Computed values

## hexagonal Os (osmium) [P63/mmc], free-standing (0001) slab, 0.65 nm thick,, 3 atomic layers thick, top surface covered by an ordered nitrogen overlayer at 7.7 atoms nm⁻²
PBEsol on rescaled r²SCAN geometries results
remark: not checked against measurements
surface binding energy per adsorbed N atom with respect to ½ N2 (negative if favourable, not ZPE-corrected): -0.57 eV